crystal	symmetry	case	theory	remark	result	measured
ScCrTeO6	P321	neutral O vacancy	DFT (r2SCAN)	-	net moment change per monovacancy (ΔM_vac) 0.00 Bohr magnetons	-
KSrBi2	P4/mmm	-	r2SCAN+rVV10	-	E_f -0.72 eV atom⁻¹	-
Sc5Te2	C2/m, no. 12	-	r2SCAN+rVV10	the magnetic order is undecided	magnetization M 0.26 μB/atom	-
ScAlCO	R-3m, no. 166	-	r2SCAN+rVV10	-	magnetization M 0.00 μB/atom	-
MnPtSb	F-43m	-	DFT (r2SCAN)	-	elongation of the Wulff polyhedron 1; flatness of the crystal's equilibrium form 1; Wulff-averaged surface energy 1.143 J/m²; 5 nm particle formation energy -0.430 eV atom⁻¹; sphericity (Wulff construction) 0.97	-
Sr2MnCl6	P21/c	-	r2SCAN+U	-	incompressibility 28 GPa	-
Ba16AsP7O24N8	Cm, no. 8	-	r2SCANh	-	cell volume per atom 16.1 Å^3/atom	-
Sc5GeS5	C2/m, no. 12	-	r2SCAN+rVV10	-	E_f -2.00 eV atom⁻¹	-
RuBe2Zn	P4/mmm, no. 123	(110) slab	DFT (r2SCAN)	-	surface energy γ 2.00 J/m²	-
1T-tantalum carbosulfide	-	(0001) slab	vdW-DF-cx	-	surface energy γ 0.21 J/m²	-
ScVB4	P6/mmm	(10-12) surface	DFT-PBEsol	-	electron work function 4.23 eV	-
NbRuP	Pnma, no. 62	(112) slab	DFT (r2SCAN)	-	surface energy γ 2.16 J/m²	-
CsSnSe3	P-1	-	r2SCAN+rVV10	-	E_f -0.82 eV atom⁻¹	-
ScWB3	Cmcm, no. 63	(010) slab	the study of adsorption in HSE06 (starting from r2SCAN's structures)	-	ΔE_O* (HSE06) -2.735 eV	-
Ba2Cu2O3	C2/m, no. 12	(111) slab	DFT (r2SCAN)	-	surface energy γ 0.39 J/m²	-
baddeleyite (zirconia)	-	Ag on the Zr site	r2SCAN, against HSE06's band edges	-	donor ionization energy 4.23 eV; acceptor energy level E_A measured from the top of the valence band 1.10 eV; ionization energy of the deepest defect level, measured from the nearer band edge 2.27 eV	-
Y2O2(O2)	C2/m, no. 12	H in an interstitial position	the study of a defect in HSE06 (with r2SCAN's lattice and size correction)	-	donor ionisation energy E_C − E_D calculated with HSE06 3.67 eV; defect acceptor ionization energy E_A − E_V calculated with HSE06 1.98 eV; deepest defect transition level measured from the nearer of the VBM and CBM (HSE06) 1.98 eV; HSE06 formation energy of H_i⁺ at the VBM (H2 gas reference) -1.23 eV	-
NaBiTe2	R-3m, no. 166	(10-11) slab	r2SCAN+rVV10	-	surface energy γ 0.47 J/m²	-
Y4CdS2	Cmcm, no. 63	(131) slab	r2SCAN+rVV10	-	surface energy γ 1.18 J/m²	-
ZnAl2Te4	I-4	-	r2SCAN+rVV10	-	theoretical band gap 2.05 eV	-
BaAuO2	C2/m, no. 12	-	DFT (r2SCAN)	-	ρ 8.41 g/cc; ΔE vs. competing phases 53 meV atom⁻¹; cohesive energy of the solid 4.39 eV atom⁻¹	-
UCoGa5	P4/mmm	-	DFT (r2SCAN)	-	lowest energy change on exchanging the positions of two dissimilar atoms 2.44 eV	-
CsSrP	Pnma	(201) surface	DFT (r2SCAN)	-	surface energy γ 0.37 J/m²	-
CrN2	P63/mmc	interstitial Al	DFT (r2SCAN)	may include the filling of a band	voltage for inserting one aluminum atom -1.82 V	-
Ta7Nb8IrC16	P-1, no. 2	(100) slab	DFT (r2SCAN)	-	surface energy γ 1.90 J/m²	-
BaYNi	Cmcm	-	DFT (r2SCAN)	-	ρ 4.89 g/cc; cohesive energy of the solid 3.72 eV atom⁻¹	-
Th5Tc3	P63/mcm, no. 193	(0001) slab	DFT-PBEsol	-	surface energy γ 1.27 J/m²	-
CaAl4O7	C2/c	-	DFT (r2SCAN)	-	ρ 2.90 g/cc; ΔE vs. competing phases 3 meV atom⁻¹; cohesive energy of the solid 6.34 eV atom⁻¹	density = 2.9 g/cm³ (specific gravity)
Ta3Si	P42/n	(110) surface	r2SCAN+rVV10	-	surface energy γ 2.73 J/m²	-
Ag2CuSbSe4	I-42m, no. 121	(110) slab	r2SCAN+rVV10	-	surface energy γ 0.38 J/m²	-
CrB-type scandium monosilicide	-	(010) slab	DFT (r2SCAN)	-	electron work function 2.57 eV	-
Pr2C2Te	C2/c, no. 15	-	DFT (r2SCAN)	-	E_f -0.90 eV atom⁻¹	-